First-principles data

Crystal & Symmetry & Method & Remark & Result \\
\hline
cubic tantalum (Ta) & Im-3m, #229 & PBEsol + non-self-consistent spin-orbit coupling on rescaled r2SCAN geometries & not checked against measurements & area-normalised bulk conductance in the ballistic limit ([011] direction, 300 K) 1.80 ×10¹⁵ S/m² \\
cubic IrAl & Pm-3m, #221 & r²SCAN & not checked against measurements & area-normalised bulk conductance in the ballistic limit ([10-1] direction, 300 K) 0.306 ×10¹⁵ S/m² \\
cubic gold (Au) & Fm-3m, #225 & RPBE on rescaled r2SCAN geometries & not checked against measurements & area-normalised bulk conductance in the ballistic limit ([1-21] direction, 300 K) 0.836 ×10¹⁵ S/m² \\
Co & P63/mmc & PBEsol & not checked against measurements & area-normalised bulk conductance in the ballistic limit ([11-20] direction, 300 K) 1.12 ×10¹⁵ S/m² \\
Cu & Fm-3m & r²SCAN & not checked against measurements & area-normalised bulk conductance in the ballistic limit ([111] direction, 300 K) 1.12 ×10¹⁵ S/m² \\
Al & Fm-3m & r²SCAN & not checked against measurements & area-normalised bulk conductance in the ballistic limit ([100] direction, 300 K) 1.48 ×10¹⁵ S/m² \\
cubic cobalt aluminide (CoAl) & Pm-3m, #221 & RPBE on rescaled PBEsol geometries & not checked against measurements & area-normalised bulk conductance in the ballistic limit ([10-1] direction, 300 K) 0.419 ×10¹⁵ S/m² \\